First-principles data

Formula, Space group, Method, Lattice constant a [Å], Unit-cell parameter c [Å]
Ba2AgZn3Sn4, P-4m2, DFT-r2SCAN, 4.770, 11.37